Simulation summary

compound & symmetry & theory & result \\
\hline
LuAsO$_{4}$ & I4$_{1}$/amd, tetragonal & PBEsol & elastic tensor component C$_{33}$ 340.4 GPa; elastic tensor component C$_{44}$ 69.12 GPa; Poisson's ratio (Voigt–Reuss–Hill average) 0.309; v$_{L}$ (polycrystal) 5.818 km/s; polycrystalline transverse sound velocity 3.058 km/s; Debye characteristic temperature from elastic data 436.8 K \\
hexagonal La2O3 & P-3m1 & PET-OMat-S (machine-learned potential) & average lattice thermal conductivity at room temperature 2.754 W/mK; 300 K lattice thermal conductivity (LTC) transverse to the c axis 2.819 W/mK; lattice thermal conductivity parallel to c (300 K) 2.626 W/mK; mean κ$_{lat}$ of the monoisotopic crystal at room temperature 2.755 W/mK \\